Calculated properties

compound & case & method & remark & activation energy of the forward reaction [eV] & energy change of the reaction (products minus reactants) [eV] \\
\hline
threefold-coordinated Si atom with one dangling bond and three Si neighbours, near the interface between HfSiO$_4$ and Si(001) & 0.6 Å into the Si from interface 1, the upper (001) face of Si against HfSiO4, total charge +1, reaction: Si-H + H in a bond of the channel → bare Si + H2 & HISS & one path at one site in one model; the H2 is bound to the site; the reactants have a lower arrangement; the same calculation in HSE06 missed its lab check & 0.92 & 0.35 \\